Crystal	Space group	Method	Bulk modulus K [GPa]
barium hafnium niobium oxide (Ba₂HfNbO₆)	P4/mmm, #123	DFT-PBE	161